DFT results

## Si(100)-(2×1), with one H on each dimer atom, etch step H2O2(g) → H2O (near the surface, with no covalent bond to it) + O (on its neighbour Si and a further Si), with the surface's Si-Si parted (the first reaction of H2O2 near the Si-Si back bond of (*Si)2(*SiH)SiH), 1.18 nm² cell
transition-state theory on RPBE//r2SCAN+rVV10 results
remark: r2SCAN+rVV10 missed its lab check on barriers; another bond may react more easily
log10 of the gas-surface reaction rate per open site in s⁻¹ at 1 Torr and 25 °C, gas phase as the initial state: -14.2
log10 of the gas-surface reaction rate per open site in s⁻¹ at 1 Torr and 250 °C, gas phase as the initial state: -7.2
log10 of the gas-surface reaction rate per open site in s⁻¹ at 1 Torr and 600 °C, gas phase as the initial state: -3.3